DFT results

We ran HSE06-D3(BJ)//r²SCAN+rVV10 on the reaction O-Ta(NtBu)(NEtMe)2* + H2O → O-Ta(NtBu)(NEtMe)(OH)* + HNEtMe (co-reactant's ligand exchange; following O-H* + Ta(NtBu)(NEtMe)3 → O-Ta(NtBu)(NEtMe)2* + HNEtMe; the grafted Ta is bonded to one O of the surface) on α-cristobalite SiO2(101) with 4.9 single silanols per nm² (1.63 nm² cell) (remark: r2SCAN+rVV10 missed its lab check on barriers; a higher saddle may lie on the way; a lower path may exist; the reference surface relaxed to a lower form) and found that its E$_{act}$ (adsorbed reactants → TS) is 0.61 eV, its energy of the activated complex with the isolated reactants taken as zero is -0.09 eV and its transition-state energy relative to the adsorbed products is 0.51 eV.